Simulation summary

| Compound | System | Method | Remark | C_Q (e²qQ/h) of ¹⁷O [MHz] |
|---|---|---|---|---|
| amorphous InGaZnO4 | O atom (bonded to 2 In, 1 Ga and 1 Zn; 3.70 Å from the defect) at an O vacancy (charge 0; the missing O was bonded to 2 In and 1 Zn; nearest metals In at 1.8 Å, In at 1.8 Å, Zn at 2.9 Å, Zn at 3.4 Å and Ga at 3.6 Å) | LAK on r²SCAN geometries | such values missed their lab check; a learned potential made the glass | -1.09 |